Computed values

r2SCAN meta-GGA predicts that Zr2GaP in P21/m has a Zr 4d orbital occupancy per atom of 3.2, a DOS-weighted average of E − EF over occupied Zr 4d states of -2.52 eV, a Ga 4s orbital occupancy per atom of 1.1, a DOS-weighted average of E − EF over occupied Ga 4s states of -7.10 eV, a Ga 4p orbital occupancy per atom of 2.2 and a DOS-weighted average of E − EF over occupied Ga 4p states of -3.43 eV. r2SCAN+rVV10 predicts that Na2RaAs4 in C2/c, #15 has an As 4s orbital occupancy per atom of 1.7, a centre of gravity of the occupied As 4s states with respect to the top of the valence band of -10.81 eV, an As 4p orbital occupancy per atom of 3.9 and a centre of gravity of the occupied As 4p states with respect to the top of the valence band of -2.92 eV. r2SCAN meta-GGA gives NdPd2O4 in I41/a an unscreened Drude ħω_p of 2.30 eV, a minimum unscreened plasma energy over polarizations of 0.53 eV, a solar-weighted absorptance of an optically thick sample of 71 %, a luminous transmittance of a 10 nm thick film of 80 %, a spectral width of the hyperbolic regime of 0.36 eV and a mean ε2 over 800–2500 nm (interband only, no Drude term) of 3.9. r2SCAN meta-GGA predicts that BaCoAl4Si2 in P4/mmm, #123 has an E_f of -0.34 eV atom⁻¹. r2SCAN meta-GGA gives BaPd2Sb2 in P4/nmm, #129 a calculated density of 8.03 g/cm3. r2SCAN meta-GGA gives Ag6InSb in P4/mmm, #123 a Sb 5s orbital occupancy per atom of 1.8, a DOS-weighted average of E − EF over occupied Sb 5s states of -9.40 eV, a Sb 5p orbital occupancy per atom of 3.9 and a DOS-weighted average of E − EF over occupied Sb 5p states of -3.37 eV. r2SCAN meta-GGA predicts that LaMgSi in P4/nmm, #129 has an average volume per atom of 24.4 Å³ per atom. r2SCAN meta-GGA gives BaPdGaSn in R3m, #160 a Pd quadrupolar coupling constant CQ (absolute value) of 90.1 MHz, a highest nuclear quadrupole resonance frequency of palladium of 27.0 MHz, a zz component of the Ga electric-field-gradient tensor in its principal axis system of 6.30 ×10²¹ V/m², a Ga-site field-gradient asymmetry parameter of 0.00, a Ga quadrupolar coupling constant CQ (absolute value) of 26.1 MHz and a highest nuclear quadrupole resonance frequency of gallium of 13.0 MHz. r2SCAN meta-GGA gives Rb3Tl2PuO6 in C2/m, #12 a saturation magnetic polarisation Js of 0.048 T. r2SCAN+rVV10 gives CeNpAsO in P21, #4 an orbital-resolved DOS at EF for Ce 5d (eV⁻¹ per Ce atom) of 0.42, an orbital-resolved DOS at EF for Ce 4f (eV⁻¹ per Ce atom) of 1.16, an orbital-resolved DOS at EF for Np 6d (eV⁻¹ per Np atom) of 0.43, an orbital-resolved DOS at EF for Np 5f (eV⁻¹ per Np atom) of 0.37, an orbital-resolved DOS at EF for As 4s (eV⁻¹ per As atom) of 0.009 and an orbital-resolved DOS at EF for As 4p (eV⁻¹ per As atom) of 0.094. r2SCAN meta-GGA gives Pr2Co2SiC in Immm, #71 (remark: With all its spins parallel, the crystal lies 18 meV per spin above this order in r2SCAN, which is far less than in the model. So its spins don't follow the model, and none of these values can be relied on) a mean Co spin moment together with the spin it induces in its surroundings of 0.70 μ_B. r2SCAN+rVV10 gives FrKNaSb in P-3m1 a minimum Na–Sb interatomic distance of 3.27 Å, a minimum K–Sb interatomic distance of 3.65 Å and a minimum Fr–K interatomic distance of 3.91 Å. r2SCAN+U predicts that LiCrV(PO4)2F2 in P1, #1 has a Cr 3d orbital occupancy per atom of 4.0, a centre of gravity of the occupied Cr 3d states with respect to the top of the valence band of -2.50 eV, a V 3d orbital occupancy per atom of 2.9, a centre of gravity of the occupied V 3d states with respect to the top of the valence band of -3.87 eV, a P 3p orbital occupancy per atom of 1.0 and a centre of gravity of the occupied P 3p states with respect to the top of the valence band of -5.95 eV. HSE06 hybrid DFT gives Li8SiO6 in P63cm, #185 a calculated minimum vertical gap between the valence and conduction bands of 6.46 eV and a calculated band gap with SOC of 6.45 eV. r2SCAN+rVV10 predicts that the 119Sn Mössbauer spectrum of Sn3As4 in P-43m has a Sn IS vs. CaSnO3 or SnO2 of 1.85 mm/s, an electric quadrupole splitting at the tin nucleus of -0.13 mm/s, a zz component of the Sn electric-field-gradient tensor in its principal axis system of 1.58 ×10²¹ V/m² and a Sn-site field-gradient asymmetry parameter of 0.00. r2SCAN meta-GGA predicts that YPt6Cu6 in Immm, #71 has an average Y Bader charge of 1.89 e, an average Pt Bader charge of -0.55 e and an average Cu Bader charge of 0.23 e. HSE06 hybrid DFT gives LiGeSbO5 in C2/c, #15 a calculated minimum vertical gap between the valence and conduction bands of 4.39 eV, a calculated band gap with SOC of 4.39 eV and a calculated spin-orbit-corrected direct band-gap energy of 4.39 eV. r2SCAN+rVV10 gives CaLa3Y2Te6 in C2/m, #12 a density of states at the Fermi level of 0.60 per eV per atom. r2SCAN meta-GGA predicts that Sr8PdAu2 in C2/m, #12 has a shear modulus μ of 8.9 GPa, an E of 23.5 GPa, a negative ratio of transverse to axial strain of 0.32, a calculated density of 4.29 g/cm3, a bulk modulus B of 21.5 GPa and an A^U of 1.0. r2SCAN meta-GGA gives Ca5PdAg2 in Pbam an average Ca Bader charge of 1.28 e, an average Pd Bader charge of -2.45 e and an average Ag Bader charge of -1.96 e. r2SCAN+rVV10 gives KAsSeS in Cc an effective electron mass in the b direction of 0.32 m_e, an electron effective mass along c of 0.83 m_e and an electron effective mass m* parallel to the reciprocal axis a* of 36 m_e. r2SCAN+rVV10 shifted to the HSE06 gap predicts that Rb2CuI2Cl2 in Cmce, #64 has a calculated onset–gap separation (E_onset − E_gap) of 0.02 eV, a direct-transition absorption onset at α = 10 × 10⁴ cm⁻¹ of 2.06 eV, an α_dir(589 nm) of 12 per μm and a theoretical maximum power conversion efficiency of a 0.5 μm thick solar cell from direct absorption of 21.5 %. r2SCAN shifted to the HSE06 gap + SOC gives UB2O6 in C2/c, #15 a na(589 nm) of 1.73, a refractive index for 589 nm light polarised parallel to the b-axis of 1.77 and an index of refraction at 589 nm for light polarized perpendicular to the ab-plane of 1.83. r2SCAN meta-GGA gives Hf4N3 in I4/mmm, #139 an orbital-resolved DOS at EF for Hf 5d (eV⁻¹ per Hf atom) of 0.60 and an orbital-resolved DOS at EF for N 2p (eV⁻¹ per N atom) of 0.12.